Simulation summary

With DFT-PBEsol, we obtain for a S substitutional on Se (S_{Se}) (site 2 of 2) in NaCrSe2 (R3m) (1 of 14 replaced) a net spin moment of the cell of 21 μB and a largest spin moment on one atom of 2.942 μB.

With DFT-r2SCAN, we obtain for a Ga substitutional on Mg (Ga_{Mg}) in cubic magnesium peroxide (1 of 16 replaced) a net spin moment of the cell of 1 μB and a largest spin moment on one atom of 0.066 μB.